Relaxed structures from a DFT study of interstitial Ni at the threading screw (c-type) dislocation in AlN (P63mc)

They can include metastable forms and reference structures, such as a clean host or a free molecule. Learned potentials proposed many of the starting structures, and made any amorphous part.

The defect in the perfect supercell (Al336N336Ni, charge +1, net moment 1 μB), relaxed in r2SCAN:
673
Lattice="17.088 -18.8346 0 20.1949 18.8346 0 0 0 9.9566" pbc="T T T"
Al 15.479 -14.33 0.003
Al 21.806 -14.329 0.005
Al 17.073 -11.642 0.001
Al 20.21 -11.642 0.001
Al 16.99 -17.073 0.06
Al 18.642 -14.258 0.084
Al 3.204 1.763 0.062
N 17.074 -17.042 1.924
N 15.521 -14.347 1.901
N 18.642 -14.347 1.938
N 21.762 -14.346 1.903
N 10.866 -11.657 1.885
N 13.972 -11.656 1.888
N 17.088 -11.662 1.901
N 20.195 -11.662 1.901
N 23.311 -11.656 1.889
N 9.317 -8.967 1.884
N 12.423 -8.967 1.886
N 15.533 -8.97 1.89
N 18.641 -8.972 1.893
N 21.75 -8.97 1.89
N 24.86 -8.967 1.886
N 7.766 -6.278 1.883
N 10.873 -6.278 1.884
N 13.981 -6.279 1.886
N 17.088 -6.281 1.888
N 20.195 -6.281 1.887
N 23.302 -6.279 1.886
N 26.41 -6.277 1.884
N 29.516 -6.278 1.883
N 6.215 -3.589 1.883
N 9.322 -3.588 1.884
N 12.429 -3.589 1.884
N 15.536 -3.59 1.885
N 18.642 -3.59 1.885
N 21.748 -3.589 1.884
N 24.854 -3.588 1.883
N 27.961 -3.587 1.883
N 31.067 -3.588 1.883
N 1.553 -0.89 1.883
N 4.666 -0.898 1.885
N 7.772 -0.897 1.885
N 10.879 -0.898 1.884
N 13.984 -0.898 1.883
N 17.09 -0.898 1.883
N 20.195 -0.898 1.883
N 23.3 -0.898 1.883
N 26.405 -0.897 1.883
N 29.511 -0.897 1.883
N 32.617 -0.897 1.884
N 35.723 -0.899 1.884
N 3.12 1.793 1.925
N 6.225 1.794 1.886
N 9.33 1.794 1.885
N 12.434 1.794 1.883
N 15.538 1.793 1.882
N 18.642 1.793 1.882
N 21.747 1.794 1.882
N 24.851 1.794 1.882
N 27.955 1.794 1.883
N 31.059 1.795 1.884
N 34.164 1.794 1.885
N 7.782 4.488 1.886
N 10.884 4.486 1.884
N 13.987 4.485 1.882
N 17.091 4.485 1.882
N 20.195 4.485 1.881
N 23.298 4.486 1.881
N 26.402 4.486 1.882
N 29.505 4.487 1.883
N 32.608 4.488 1.885
N 9.329 7.178 1.885
N 12.433 7.177 1.883
N 15.538 7.176 1.882
N 18.642 7.176 1.881
N 21.747 7.177 1.881
N 24.851 7.177 1.882
N 27.956 7.177 1.883
N 10.878 9.867 1.884
N 13.983 9.867 1.882
N 17.089 9.867 1.881
N 20.194 9.867 1.881
N 23.3 9.868 1.881
N 26.405 9.867 1.882
N 15.534 12.556 1.882
N 18.641 12.557 1.881
N 21.747 12.559 1.881
N 24.854 12.558 1.882
N 17.085 15.245 1.883
N 20.194 15.249 1.881
N 23.301 15.249 1.881
Al 13.955 -15.248 2.476
Al 17.068 -15.239 2.501
Al 20.215 -15.238 2.501
Al 12.414 -12.552 2.476
Al 15.522 -12.543 2.482
Al 18.642 -12.536 2.514
Al 21.762 -12.542 2.482
Al 10.868 -9.862 2.474
Al 13.974 -9.859 2.478
Al 17.085 -9.859 2.485
Al 20.198 -9.858 2.485
Al 23.31 -9.858 2.478
Al 26.415 -9.862 2.474
Al 9.319 -7.175 2.473
Al 12.426 -7.172 2.475
Al 15.534 -7.172 2.477
Al 18.642 -7.173 2.479
Al 21.75 -7.172 2.477
Al 24.858 -7.171 2.475
Al 27.963 -7.174 2.473
Al 4.663 -4.488 2.471
Al 7.771 -4.487 2.473
Al 10.877 -4.485 2.473
Al 13.983 -4.484 2.474
Al 17.089 -4.484 2.475
Al 20.195 -4.484 2.475
Al 23.301 -4.483 2.474
Al 26.407 -4.483 2.473
Al 29.512 -4.485 2.472
Al 3.113 -1.799 2.47
Al 6.225 -1.801 2.475
Al 9.329 -1.796 2.474
Al 12.434 -1.795 2.473
Al 15.538 -1.795 2.473
Al 18.643 -1.794 2.473
Al 21.747 -1.794 2.473
Al 24.852 -1.794 2.472
Al 27.956 -1.795 2.472
Al 31.059 -1.797 2.473
Al 34.163 -1.801 2.474
Al 1.553 0.89 2.489
Al 4.691 0.884 2.492
Al 7.785 0.894 2.476
Al 10.886 0.895 2.474
Al 13.988 0.896 2.473
Al 17.091 0.896 2.472
Al 20.195 0.896 2.472
Al 23.298 0.896 2.472
Al 26.401 0.896 2.472
Al 29.503 0.895 2.473
Al 32.604 0.893 2.475
Al 35.697 0.884 2.49
Al 6.24 3.587 2.477
Al 9.338 3.588 2.475
Al 12.439 3.587 2.473
Al 15.54 3.587 2.472
Al 18.643 3.587 2.471
Al 21.746 3.587 2.471
Al 24.849 3.587 2.471
Al 27.951 3.588 2.472
Al 31.051 3.588 2.474
Al 7.781 6.283 2.477
Al 10.884 6.28 2.474
Al 13.987 6.279 2.472
Al 17.091 6.278 2.471
Al 20.194 6.278 2.471
Al 23.298 6.278 2.471
Al 26.402 6.279 2.472
Al 29.505 6.28 2.473
Al 12.432 8.97 2.472
Al 15.537 8.969 2.471
Al 18.642 8.968 2.471
Al 21.747 8.968 2.471
Al 24.852 8.969 2.471
Al 27.957 8.97 2.472
Al 13.98 11.659 2.472
Al 17.087 11.658 2.471
Al 20.194 11.658 2.471
Al 23.301 11.658 2.471
Al 26.408 11.659 2.472
Al 15.529 14.346 2.472
Al 18.637 14.346 2.471
Al 21.747 14.347 2.471
Al 20.187 17.035 2.47
N 13.96 -15.25 4.371
N 17.075 -15.243 4.404
N 20.208 -15.243 4.405
N 12.42 -12.554 4.376
N 18.641 -12.565 4.412
N 15.527 -12.546 4.377
N 21.756 -12.545 4.378
N 10.871 -9.864 4.374
N 13.977 -9.862 4.377
N 17.088 -9.87 4.385
N 20.195 -9.87 4.385
N 23.306 -9.861 4.377
N 26.412 -9.864 4.374
N 9.32 -7.174 4.373
N 12.427 -7.173 4.374
N 15.535 -7.177 4.377
N 18.642 -7.179 4.379
N 21.748 -7.177 4.377
N 24.856 -7.173 4.374
N 27.962 -7.174 4.372
N 4.662 -4.485 4.371
N 7.77 -4.485 4.372
N 10.876 -4.484 4.373
N 13.983 -4.486 4.374
N 17.089 -4.487 4.375
N 20.195 -4.487 4.375
N 23.301 -4.486 4.373
N 26.407 -4.484 4.372
N 29.513 -4.485 4.372
N 3.113 -1.796 4.369
N 6.22 -1.796 4.374
N 9.326 -1.795 4.373
N 12.432 -1.795 4.373
N 15.537 -1.796 4.373
N 18.642 -1.796 4.373
N 21.747 -1.796 4.372
N 24.852 -1.795 4.372
N 27.957 -1.795 4.372
N 31.063 -1.795 4.372
N 34.168 -1.797 4.373
N 1.553 0.892 4.387
N 4.678 0.891 4.38
N 7.778 0.895 4.376
N 10.882 0.895 4.373
N 13.986 0.895 4.372
N 17.09 0.895 4.372
N 20.195 0.895 4.371
N 23.299 0.895 4.371
N 26.403 0.896 4.371
N 29.507 0.896 4.372
N 32.611 0.895 4.375
N 35.709 0.89 4.378
N 6.235 3.584 4.372
N 9.334 3.587 4.373
N 12.436 3.586 4.372
N 15.539 3.586 4.371
N 18.643 3.587 4.371
N 21.747 3.587 4.37
N 24.85 3.587 4.371
N 27.953 3.587 4.371
N 31.056 3.587 4.373
N 7.775 6.28 4.376
N 10.88 6.279 4.373
N 13.985 6.278 4.371
N 17.09 6.278 4.371
N 20.195 6.278 4.37
N 23.299 6.279 4.37
N 26.404 6.279 4.371
N 29.509 6.279 4.373
N 12.43 8.97 4.372
N 15.536 8.969 4.371
N 18.642 8.97 4.37
N 21.747 8.97 4.37
N 24.853 8.97 4.371
N 27.959 8.97 4.372
N 13.98 11.659 4.371
N 17.087 11.66 4.37
N 20.194 11.661 4.37
N 23.301 11.661 4.371
N 26.408 11.66 4.371
N 15.53 14.349 4.371
N 18.638 14.35 4.37
N 21.748 14.352 4.371
N 20.188 17.038 4.368
Al 17.067 -17.055 4.944
Al 15.494 -14.334 4.941
Al 21.789 -14.333 4.941
Al 1.552 -0.923 4.943
Al 3.125 1.781 4.946
Al 18.641 -14.36 4.981
Al 10.862 -11.655 4.963
Al 17.08 -11.656 4.981
Al 20.203 -11.656 4.981
Al 13.966 -11.649 4.967
Al 23.318 -11.649 4.967
Al 9.316 -8.967 4.962
Al 12.421 -8.964 4.964
Al 15.531 -8.966 4.968
Al 18.642 -8.967 4.972
Al 21.753 -8.965 4.968
Al 24.862 -8.963 4.964
Al 7.767 -6.28 4.961
Al 10.873 -6.277 4.963
Al 13.981 -6.277 4.964
Al 17.088 -6.277 4.966
Al 20.196 -6.277 4.966
Al 23.303 -6.276 4.964
Al 26.41 -6.276 4.962
Al 29.515 -6.278 4.961
Al 6.219 -3.594 4.962
Al 9.325 -3.589 4.962
Al 12.431 -3.588 4.963
Al 15.537 -3.588 4.963
Al 18.642 -3.588 4.963
Al 21.748 -3.587 4.963
Al 24.853 -3.587 4.962
Al 27.959 -3.588 4.961
Al 31.064 -3.59 4.961
Al 4.671 -0.908 4.965
Al 7.777 -0.901 4.963
Al 10.882 -0.899 4.962
Al 13.986 -0.898 4.962
Al 17.091 -0.898 4.962
Al 20.195 -0.897 4.962
Al 23.299 -0.897 4.961
Al 26.403 -0.897 4.961
Al 29.507 -0.898 4.961
Al 32.611 -0.901 4.962
Al 35.717 -0.909 4.964
Al 6.235 1.793 4.968
Al 9.336 1.793 4.963
Al 12.438 1.793 4.962
Al 15.54 1.793 4.961
Al 18.643 1.793 4.961
Al 21.746 1.793 4.96
Al 24.849 1.794 4.961
Al 27.952 1.794 4.961
Al 31.053 1.793 4.962
Al 34.154 1.792 4.967
Al 7.791 4.489 4.963
Al 10.889 4.486 4.962
Al 13.99 4.485 4.961
Al 17.092 4.484 4.96
Al 20.195 4.484 4.96
Al 23.297 4.485 4.96
Al 26.4 4.485 4.961
Al 29.501 4.486 4.962
Al 32.599 4.488 4.963
Al 9.333 7.18 4.963
Al 12.435 7.177 4.962
Al 15.539 7.175 4.96
Al 18.642 7.175 4.96
Al 21.746 7.175 4.96
Al 24.85 7.176 4.96
Al 27.954 7.177 4.961
Al 10.879 9.868 4.962
Al 13.984 9.866 4.961
Al 17.088 9.864 4.96
Al 20.194 9.864 4.96
Al 23.3 9.865 4.96
Al 26.405 9.866 4.961
Al 15.532 12.554 4.96
Al 18.639 12.552 4.96
Al 21.747 12.553 4.96
Al 24.855 12.553 4.96
Al 17.081 15.24 4.961
Al 20.19 15.238 4.959
Al 23.304 15.238 4.96
N 17.056 -17.061 6.841
N 15.461 -14.319 6.837
N 21.823 -14.318 6.837
N 1.552 -0.938 6.844
N 3.133 1.777 6.846
N 18.641 -14.391 6.923
N 10.863 -11.655 6.863
N 17.085 -11.672 6.882
N 20.198 -11.672 6.882
N 13.966 -11.649 6.867
N 23.318 -11.649 6.867
N 9.316 -8.967 6.862
N 12.421 -8.965 6.864
N 15.533 -8.972 6.868
N 18.641 -8.975 6.872
N 21.75 -8.972 6.868
N 24.862 -8.964 6.864
N 7.766 -6.279 6.861
N 10.873 -6.277 6.862
N 13.981 -6.28 6.864
N 17.089 -6.282 6.866
N 20.195 -6.282 6.866
N 23.302 -6.279 6.864
N 26.41 -6.277 6.862
N 29.516 -6.278 6.861
N 6.216 -3.591 6.861
N 9.322 -3.588 6.862
N 12.429 -3.589 6.862
N 15.536 -3.59 6.863
N 18.642 -3.59 6.863
N 21.747 -3.59 6.863
N 24.854 -3.588 6.862
N 27.96 -3.587 6.861
N 31.066 -3.588 6.861
N 4.666 -0.905 6.866
N 7.772 -0.898 6.863
N 10.879 -0.898 6.862
N 13.985 -0.898 6.862
N 17.09 -0.899 6.861
N 20.194 -0.898 6.861
N 23.299 -0.898 6.861
N 26.405 -0.897 6.861
N 29.51 -0.897 6.861
N 32.616 -0.898 6.862
N 35.722 -0.907 6.864
N 6.228 1.796 6.869
N 9.332 1.794 6.863
N 12.435 1.794 6.861
N 15.539 1.793 6.861
N 18.643 1.793 6.86
N 21.746 1.794 6.86
N 24.85 1.794 6.86
N 27.954 1.794 6.861
N 31.057 1.795 6.862
N 34.16 1.796 6.868
N 7.796 4.49 6.863
N 10.889 4.487 6.861
N 13.989 4.485 6.86
N 17.091 4.485 6.86
N 20.195 4.485 6.86
N 23.298 4.485 6.86
N 26.401 4.486 6.86
N 29.501 4.487 6.861
N 32.594 4.49 6.862
N 9.332 7.18 6.863
N 12.435 7.177 6.861
N 15.538 7.176 6.86
N 18.642 7.176 6.859
N 21.747 7.176 6.859
N 24.851 7.177 6.86
N 27.955 7.177 6.861
N 10.879 9.868 6.862
N 13.984 9.866 6.86
N 17.089 9.866 6.86
N 20.194 9.866 6.859
N 23.3 9.867 6.86
N 26.405 9.867 6.86
N 15.534 12.555 6.86
N 18.64 12.555 6.86
N 21.747 12.556 6.859
N 24.855 12.555 6.86
N 17.084 15.243 6.86
N 20.191 15.24 6.86
N 23.304 15.24 6.86
Al 16.952 -15.228 7.362
Al 20.333 -15.223 7.363
Al 1.55 0.827 7.36
Al 20.195 0.896 7.45
Al 23.298 0.896 7.45
Al 15.541 3.587 7.45
Al 18.643 3.587 7.449
Al 21.746 3.587 7.449
Al 24.848 3.587 7.45
Al 17.091 6.278 7.449
Al 20.194 6.278 7.449
Al 23.298 6.278 7.449
Al 26.401 6.279 7.45
Al 15.536 8.968 7.449
Al 18.641 8.968 7.449
Al 21.747 8.968 7.449
Al 24.852 8.969 7.449
Al 13.98 11.658 7.45
Al 17.086 11.656 7.449
Al 20.193 11.656 7.449
Al 23.301 11.657 7.449
Al 15.528 14.345 7.45
Al 18.635 14.342 7.449
Al 21.747 14.343 7.449
Al 13.93 -15.245 7.456
Al 18.641 -12.555 7.479
Al 12.409 -12.549 7.453
Al 15.509 -12.533 7.462
Al 21.775 -12.532 7.462
Al 10.866 -9.861 7.452
Al 13.971 -9.855 7.456
Al 17.085 -9.862 7.461
Al 20.198 -9.862 7.461
Al 23.312 -9.854 7.456
Al 26.417 -9.861 7.452
Al 9.319 -7.175 7.451
Al 12.425 -7.171 7.453
Al 15.534 -7.173 7.455
Al 18.642 -7.174 7.457
Al 21.75 -7.172 7.455
Al 24.859 -7.17 7.453
Al 27.964 -7.173 7.451
Al 4.665 -4.492 7.45
Al 7.772 -4.488 7.451
Al 10.877 -4.484 7.452
Al 13.983 -4.484 7.452
Al 17.089 -4.484 7.453
Al 20.195 -4.484 7.453
Al 23.301 -4.483 7.452
Al 26.407 -4.483 7.451
Al 29.512 -4.485 7.45
Al 3.119 -1.813 7.451
Al 6.227 -1.804 7.452
Al 9.33 -1.797 7.452
Al 12.434 -1.795 7.451
Al 15.538 -1.795 7.451
Al 18.643 -1.794 7.451
Al 21.747 -1.794 7.451
Al 24.851 -1.794 7.451
Al 27.955 -1.795 7.45
Al 31.059 -1.797 7.451
Al 34.161 -1.805 7.451
Al 4.689 0.88 7.454
Al 7.788 0.892 7.453
Al 10.887 0.895 7.452
Al 13.989 0.896 7.451
Al 17.092 0.896 7.45
Al 26.4 0.896 7.45
Al 29.502 0.895 7.451
Al 32.6 0.892 7.452
Al 35.698 0.879 7.452
Al 6.265 3.59 7.457
Al 9.346 3.588 7.453
Al 12.441 3.587 7.451
Al 27.948 3.588 7.45
Al 31.044 3.588 7.452
Al 7.786 6.286 7.454
Al 10.886 6.281 7.452
Al 13.988 6.279 7.45
Al 29.503 6.281 7.451
Al 12.432 8.97 7.451
Al 27.957 8.97 7.451
Al 26.408 11.658 7.45
Al 20.181 17.021 7.45
Ni 18.644 -16.056 8.646
N 29.512 -4.485 9.35
N 27.957 -1.795 9.35
N 17.091 0.895 9.35
N 20.195 0.895 9.35
N 23.299 0.896 9.349
N 26.402 0.896 9.35
N 15.539 3.586 9.35
N 18.643 3.587 9.349
N 21.747 3.587 9.349
N 24.85 3.587 9.349
N 27.952 3.587 9.35
N 13.986 6.278 9.35
N 17.09 6.278 9.349
N 20.195 6.279 9.349
N 23.299 6.279 9.349
N 26.404 6.279 9.35
N 15.536 8.97 9.349
N 18.642 8.97 9.349
N 21.747 8.97 9.349
N 24.853 8.97 9.349
N 13.98 11.659 9.35
N 17.087 11.661 9.349
N 20.194 11.662 9.349
N 23.301 11.662 9.349
N 26.408 11.661 9.35
N 15.53 14.348 9.35
N 18.639 14.352 9.35
N 21.748 14.354 9.349
N 13.952 -15.245 9.355
N 17.004 -15.231 9.365
N 20.282 -15.228 9.366
N 12.417 -12.553 9.353
N 15.522 -12.549 9.362
N 18.642 -12.533 9.377
N 21.762 -12.547 9.362
N 10.87 -9.863 9.352
N 13.976 -9.86 9.356
N 17.085 -9.863 9.361
N 20.198 -9.862 9.361
N 23.307 -9.86 9.356
N 26.413 -9.863 9.352
N 9.32 -7.174 9.351
N 12.427 -7.173 9.353
N 15.534 -7.175 9.355
N 18.642 -7.177 9.356
N 21.749 -7.174 9.355
N 24.857 -7.173 9.352
N 27.962 -7.174 9.351
N 4.661 -4.482 9.35
N 7.771 -4.486 9.351
N 10.876 -4.485 9.351
N 13.983 -4.485 9.352
N 17.089 -4.487 9.353
N 20.195 -4.486 9.353
N 23.301 -4.485 9.352
N 26.407 -4.484 9.351
N 3.107 -1.785 9.351
N 6.224 -1.799 9.351
N 9.327 -1.796 9.351
N 12.432 -1.796 9.351
N 15.537 -1.796 9.351
N 18.642 -1.796 9.351
N 21.747 -1.795 9.351
N 24.852 -1.795 9.35
N 31.061 -1.796 9.35
N 34.165 -1.8 9.35
N 1.552 0.913 9.357
N 4.693 0.884 9.357
N 7.785 0.894 9.352
N 10.885 0.895 9.351
N 13.987 0.895 9.35
N 29.504 0.895 9.35
N 32.604 0.894 9.351
N 35.695 0.883 9.356
N 6.244 3.59 9.356
N 9.338 3.587 9.352
N 12.437 3.587 9.351
N 31.052 3.587 9.351
N 7.778 6.282 9.354
N 10.881 6.279 9.351
N 29.508 6.28 9.351
N 12.43 8.97 9.35
N 27.959 8.971 9.35
N 20.194 17.049 9.351
Al 10.861 -11.654 9.942
Al 13.962 -11.647 9.947
Al 23.322 -11.646 9.947
Al 9.315 -8.967 9.941
Al 12.42 -8.963 9.943
Al 15.529 -8.962 9.947
Al 18.642 -8.964 9.95
Al 21.755 -8.961 9.947
Al 24.863 -8.962 9.943
Al 7.767 -6.28 9.94
Al 10.873 -6.277 9.941
Al 13.98 -6.276 9.943
Al 17.088 -6.276 9.944
Al 20.196 -6.276 9.944
Al 23.304 -6.275 9.942
Al 26.411 -6.276 9.941
Al 29.516 -6.278 9.94
Al 6.22 -3.595 9.941
Al 9.325 -3.59 9.941
Al 12.431 -3.588 9.941
Al 15.537 -3.587 9.941
Al 18.642 -3.587 9.942
Al 21.748 -3.587 9.941
Al 24.854 -3.587 9.94
Al 27.959 -3.588 9.94
Al 31.063 -3.591 9.939
Al 1.552 -0.905 9.944
Al 4.678 -0.915 9.944
Al 7.78 -0.902 9.942
Al 10.883 -0.899 9.941
Al 13.987 -0.898 9.94
Al 17.091 -0.897 9.94
Al 20.195 -0.897 9.94
Al 23.299 -0.897 9.939
Al 26.403 -0.897 9.939
Al 29.506 -0.899 9.94
Al 32.608 -0.902 9.941
Al 35.71 -0.916 9.943
Al 6.25 1.794 9.944
Al 9.34 1.793 9.942
Al 12.439 1.793 9.94
Al 15.54 1.793 9.939
Al 18.643 1.794 9.939
Al 21.746 1.794 9.939
Al 24.849 1.794 9.939
Al 27.95 1.794 9.94
Al 31.049 1.793 9.941
Al 34.139 1.793 9.943
Al 7.799 4.492 9.945
Al 10.891 4.487 9.941
Al 13.99 4.485 9.94
Al 17.092 4.485 9.939
Al 20.195 4.484 9.938
Al 23.297 4.485 9.939
Al 26.399 4.485 9.939
Al 29.498 4.487 9.941
Al 32.592 4.491 9.944
Al 9.335 7.181 9.942
Al 12.436 7.177 9.94
Al 15.539 7.175 9.939
Al 18.642 7.175 9.938
Al 21.746 7.175 9.938
Al 24.85 7.176 9.939
Al 27.953 7.177 9.94
Al 10.88 9.869 9.941
Al 13.984 9.866 9.939
Al 17.089 9.865 9.938
Al 20.194 9.865 9.938
Al 23.299 9.865 9.938
Al 26.405 9.866 9.939
Al 15.532 12.553 9.939
Al 18.64 12.554 9.938
Al 21.747 12.554 9.938
Al 24.854 12.554 9.939
Al 17.08 15.239 9.94
Al 20.193 15.241 9.939
Al 23.302 15.242 9.939
